Simulation summary

formula, symmetry, theory, bulk modulus K [GPa]
InVCSn, #156, PET-OMat-S (machine-learned potential), 60
L12 Pt3Ga, -, PBE, 216